{"compound": "Pt3Cu2In", "space_group": "Cmmm, No. 65", "method": "r2SCAN", "formation energy [eV per atom]": -0.34}
{"compound": "MnFe4Co", "space_group": "P3m1", "system": "(11-20) surface, 3.6 Å film", "method": "SevenNet-0 (machine-learned potential)", "surface energy [J/m²]": 2.17}
{"compound": "Sc5Se4", "space_group": "I4/m", "system": "neutral Se vacancy, 27-atom cell", "method": "HISS", "density of states within about 0.4 eV of the Fermi level [states/eV per atom]": 0.673}
{"compound": "WPt9In2", "space_group": "P4/mmm, No. 123", "system": "point defect Pd(Pt) (site 3 of 4), 1 in every 18 substituted", "method": "PBEsol", "density of states within about 0.4 eV of the Fermi level [states/eV per atom]": 0.521}
{"compound": "L12 NbRu3", "method": "r2SCAN", "volume [Å³ per atom]": 14.5}
{"compound": "Ge2SeTe (11-20)", "space_group": "R3m, No. 160", "system": "film 8.2 angstroms in thickness", "method": "PBEsol", "surface energy [J/m²]": 0.33}
{"compound": "YScRhNi", "space_group": "F-43m", "system": "Ti substituting for Sc, 1 in 8", "method": "HSE12s", "density of states within about 0.4 eV of the Fermi level [states/eV per atom]": 0.516}
{"compound": "RuPt2Ni2Al5", "space_group": "P4mm, No. 99", "method": "PBEsol+DMFT", "largest lasting moment of a d shell in the paramagnet [μB]": 0.047, "largest instantaneous moment of a d shell [μB]": 1.341, "mass enhancement of the quasiparticles": 1.097}